1. C4Se6 (P21/c): rVV10 E_onset (α = 10 μm⁻¹) 1.508 eV, power reflection coefficient at 589 nm 31.77 %, refractive index n (λ = 589 nm) 2.938, extinction coefficient k at 589 nm 1.311, refractive index n (λ = 193 nm) 2.101, extinction coefficient k at 193 nm 1.147